## monoclinic BiVS$_4$ [No. 10], (100) plane strained biaxially by +3%
PBE+D3(BJ) results
longest distance from S to its first shell of neighbours: 2.419 Å
strain normal to the (100) plane: -2.367 %

## orthorhombic Zn$_5$S$_3$SeTe [No. 44]
r2SCAN results
longest distance from S to its first shell of neighbours: 2.365 Å

## monoclinic Cd$_6$SSe$_2$Te$_3$ [No. 8], (001) plane strained biaxially by -2.25%
PBE results
longest distance from S to its first shell of neighbours: 2.628 Å
strain normal to the (001) plane: 2.557 %

## Sr2RhO2S2 [Imm2]
PBE results
longest distance from S to its first shell of neighbours: 2.603 Å

## beta-iron(II) sulfate, +1% uniaxial strain parallel to [001]
PBEsol results
longest distance from S to its first shell of neighbours: 1.511 Å
mean transverse strain: -0.296 %

## monoclinic KAu$_3$S$_2$ [No. 12], +1.5% uniaxial strain parallel to [001]
r2SCAN results
longest distance from S to its first shell of neighbours: 2.340 Å

## Mg2Sn2STe3 [Pmmm]
PBEsol results
longest distance from S to its first shell of neighbours: 3.040 Å

## monoclinic Nb$_3$V$_3$S$_8$ [No. 6], (100) plane strained biaxially by +2.4%
PBEsol results
longest distance from S to its first shell of neighbours: 2.707 Å
strain normal to the (100) plane: -1.928 %

## orthorhombic Na$_2$Bi$_2$S$_3$Se [No. 44]
PBE results
longest distance from S to its first shell of neighbours: 3.176 Å

## α-manganese(II) sulfate, (100) plane strained biaxially by +0.75%
PBE results
longest distance from S to its first shell of neighbours: 1.512 Å
strain normal to the (100) plane: -0.450 %

## monoclinic Hg$_2$SSe [No. 8], (010) plane strained biaxially by +0.8%
PBEsol results
longest distance from S to its first shell of neighbours: 2.591 Å
strain normal to the (010) plane: -0.911 %

## orthorhombic WMo$_3$S$_8$ [No. 44], (010) plane strained biaxially by -2%
PBE+D3(BJ) results
longest distance from S to its first shell of neighbours: 2.393 Å
strain normal to the (010) plane: 0.683 %